zirconium silicate (space group Cmmm)
functional: mBJ
theoretical direct band gap: 2.674 eV

Pd8Mn (space group I4/mmm)
functional: MACE-MPA-0 (machine-learned potential)
modulus of rigidity (Hill average): 49.99 GPa
VRH Young's modulus: 134.1 GPa
elastic constant C11: 225.5 GPa
elastic constant C12: 73.44 GPa
elastic constant C13: 125.0 GPa
elastic constant C33: 173.2 GPa